First-principles data

With r²SCAN+rVV10, we obtain for Bi<sub>3</sub>TiBa<sub>3</sub> (#64) a mean Ba Bader volume of 32.4 Å^3, a mean Ti Bader volume of 14.9 Å^3 and a mean Bi Bader volume of 57.7 Å^3.

With r2SCAN meta-GGA, we obtain for Nb<sub>6</sub>LuCsCl<sub>18</sub> (#163) an electron band mass of 9.10 m₀.

Calculations on ZnNi<sub>4</sub>U (#216) with r2SCAN meta-GGA yield a heat of formation of -0.26 eV atom⁻¹.

Calculations on IrTi<sub>6</sub>Ge<sub>2</sub> (#189) with r2SCAN meta-GGA yield a heat of formation of -0.65 eV atom⁻¹.